{"compound": "AuCoNi2Se8", "space_group": "C2/m, monoclinic", "method": "PET-OMat-S (machine-learned potential)", "volume [Å³/atom]": 19.3}